First-principles data

SrPdP [Amm2] | HSE06 | volume: 22 Å³ per atom
Sc$_{3}$Zn$_{7}$Ga$_{2}$ [No. 12] | LDA | density of states within about 0.4 eV of the Fermi level: 0.628 states/eV per atom
Y$_{4}$CuIn [No. 11], (010)-oriented surface, 13.9 Å thin film | SCAN+rVV10 | work function: 2.8 eV
CdPSe$_{2}$S [No. 12], 2D sheet, 2-layer | HSE06+D3 | cleavage energy: 0.2 J/m²
Fe$_{2}$Co$_{3}$ [No. 166], (0001)-oriented surface, 4.0 Å thin film | r²SCAN | surface energy: 2.9 J/m²
BaN3Br [P21/m] | r²SCAN | onset of strong absorption (10 per μm): 4.871 eV | reflectance at 589 nm: 11.32 % | refractive index at 589 nm: 2.014 | extinction coefficient at 589 nm: 0.000 | refractive index at 193 nm: 1.418 | extinction coefficient at 193 nm: 0.939
RhCo$_{2}$ [No. 129], (001)-oriented surface, 10.4 Å thin film | PBEsol | work function: 5.1 eV
La$_{2}$Y$_{2}$Zn$_{3}$Ga [No. 160] | r2SCAN-L (remark: doubtful: it includes the strain energy of another functional's geometry) | energy of mixing from La4Zn3Ga and Y4Zn3Ga in the R-3m structure: 20.97 meV/atom
YAuCuSi2 [I-4m2], (100) surface, 10.1 Å film | r²SCAN | work function: 4.2 eV
Zr$_{2}$NiCu$_{3}$Si$_{4}$ [No. 115], Pd on the Cu site (site 1 of 3), substituted fraction x = 1/12 | HSE06 | substitution energy: -0.8 eV
2H-BaNiO3 [P63/mmc], Pd substituting for Ni, 1 in 6 | r²SCAN | substitution energy: 1.5 eV
Zr$_{5}$TaZn$_{4}$ [No. 123] | MACE-MPA-0 (machine-learned potential) | shear modulus (Hill average): 39.43 GPa | Young's modulus (Hill average): 105.2 GPa | elastic constant C11: 134.7 GPa | elastic constant C12: 103.6 GPa | elastic constant C13: 89.60 GPa | elastic constant C33: 121.0 GPa